DFT results

r²SCAN+rVV10//rev-vdW-DF2 run on hfac (hexafluoroacetylacetonate) H-loss step Rh(hfac)(CO)2* → Rh(CF3C(O)CC(CF3)O)(CO)2* + H* on Rh(111) precovered with 5.7 NH per nm², 1.57 nm² cell, hfac: hexafluoroacetylacetonate (remark: the same calculation in rev-vdW-DF2 missed its lab check on clean surfaces' barriers; the barrier may be too high, as the path starts above the reactants' lowest state; the slab's lower magnetic state isn't used) finished: activation energy from the adsorbed reactant = 1.86 eV, saddle-point energy with respect to the gaseous reactant = -1.49 eV, ΔEa,app (covered − clean), with gas-phase reference states = 1.28 eV
harmonic transition-state theory on optB88-vdW//rev-vdW-DF2 run on (CH3)2NNH2* → N(CH3)2* + NH2* on (CH3)3CN/Mo(110) ((CH3)3CN precoverage = 2.9 nm⁻²), cell cross-section 1.75 nm^2 (remark: the same calculation in rev-vdW-DF2 missed its lab check on clean surfaces' barriers; may be too fast, as any rise to the separated fragments isn't counted) finished: base-10 logarithm of the forward reaction rate constant in s⁻¹ at 200 °C = 9.1, base-10 logarithm of the forward reaction rate constant in s⁻¹ at 300 °C = 9.7, base-10 logarithm of the forward reaction rate constant in s⁻¹ at 400 °C = 10.1
DD-r²SCAN run on monoclinic HfO2 (space group P2_1/c), tungsten interstitial, ground-state configuration in each charge state (remark: not checked against measurements) finished: (+2/+1) charge transition level above the VBM = 4.31 eV, dε(+2/+1)/dP, referenced to the VBM = 29 meV/GPa, d[EC − ε(+2/+1)]/dP = -21 meV/GPa
r2SCAN run on amorphous In2O3, O atom (bonded to 3 In; 3.40 Å from the defect) at an O vacancy (charge +2; the missing O was bonded to 3 In; nearest metals In at 2.0 Å, In at 2.1 Å, In at 2.2 Å, In at 3.4 Å and In at 3.6 Å) (remark: such values missed their lab check; a learned potential made the glass) finished: ¹⁷O NMR quadrupolar coupling parameter C_Q = 4.66 MHz, asymmetry parameter η of the electric field gradient tensor = 0.40
B3LYP-D4/C-PCM with 12 explicit outer waters run on [SiO2(C9H6NO)(OH)]²⁻ anion in water, tetrahedral, singlet, ligand bound by 1 phenolic O; ligand, in any protonation state: 8-hydroxyquinolinate finished: mean Si–O(phenolic) bond length = 1.701 Å, average silicon–oxo bond length = 1.597 Å, average Si–OH bond length = 1.673 Å, count of donated hydrogen bonds to outer-sphere water = 1, number of hydrogen bonds accepted from outer-sphere water molecules = 9
PBEsol on HSE06 geometries run on HfZrO4 (space group Pc), Ga on Hf's site next to N on O's site, polar orthorhombic phase, Hf and Zr in alternate (001) planes, charge -1, spin 1/2, on the O site with 2 Hf and 1 Zr at a mean 2.11 Å, about C1 symmetry, nucleus: Zr with 6 O at 2.02 to 2.31 Å and 1 N at 2.25 Å, 2.25 Å from the atom with the most spin (remark: this charge is never the stable one; the isotropic part is numerically unsure by about 3 MHz; the isotropic part lacks core polarization) finished: isotropic ⁹¹Zr HFCC = 7.41 MHz
transition-state theory on RPBE//r²SCAN+rVV10 run on H-precovered InN(0001), reaction site excepted, reaction SiH3* + H* → SiH4(g) (recombinative desorption) at two neighbouring top atoms (In-SiH3 and In-H), 0.75 ML H coverage, 1.30 nm² surface cell (remark: r2SCAN+rVV10 missed its lab check on barriers; its electronic state is in doubt) finished: log10 of the rate coefficient for crossing the barrier, in s⁻¹, at 400 °C = 3.6, log10 of the rate coefficient for crossing the barrier, in s⁻¹, at 550 °C = 5.2, log10 of the rate coefficient for crossing the barrier, in s⁻¹, at 700 °C = 6.3
DD-PBE0 on HSE06 geometries run on m-ZrO2, hydrogen interstitial paired with zirconium-site niobium, charge -1, spin 1/2, about C1 symmetry, nucleus: O with 3 Zr at 2.15 to 2.20 Å, 1 H at 2.26 Å and 1 Nb at 2.26 Å, 2.26 Å from the atom with the most spin finished: ¹⁷O isotropic hyperfine coupling constant = 2.14 MHz, anisotropic ¹⁷O hyperfine coupling constant b (A∥ = a + 2b) = -2.10 MHz, net spin within the atom's Voronoi cell = 0.016 electrons